Computed values

Task: estimate the DFT-r2SCAN result for FePd (Pmma).
Answer: states at the Fermi level 0.62 per eV per atom

Q: What does DFT-r2SCAN give for LiSr2OsO6 (No. 225)?
A: The volume is 12.0 Å³/atom.